Crystal  System  Theory  Remark  E<sub>B</sub>(In 3d) − ⟨E<sub>B</sub>(In 3d, defect-free film)⟩ [eV]
a-InGaZnO<sub>4</sub> obtained at a quenching rate of 3 K ps⁻¹  In atom (with a share of the trapped electrons; neighbours O at 2.14, 2.29 and 2.37 Å; H at 2.16 Å; nearest metal In at 2.96 Å; 1.62 Å from the defect) at an O vacancy holding one H (charge -1; as H on metal; the missing O was bonded to 3 In; nearest metals In at 1.6 Å, In at 2.1 Å, In at 2.2 Å, Ga at 2.9 Å and Ga at 3.5 Å)  r2SCAN ΔSCF  not checked against measurements; a learned potential made the glass; metals trap two of the electrons, and in HSE06 such forms are almost never as stable as charge +1; without the cell's charged background, about 0.2 eV higher per unit of positive charge  -0.37